{"formula": "Zr2GaSeS3", "sg": "C2/m", "xc": "PBEsol", "average distance from Se to its 4 nearest neighbors [Å]": 2.728, "average distance from S to its 4 nearest neighbors [Å]": 2.661}
{"formula": "Sc5SiSe2S3", "sg": "C2/m", "xc": "r2SCAN", "average distance from Se to its 4 nearest neighbors [Å]": 2.700, "average distance from S to its 4 nearest neighbors [Å]": 2.642}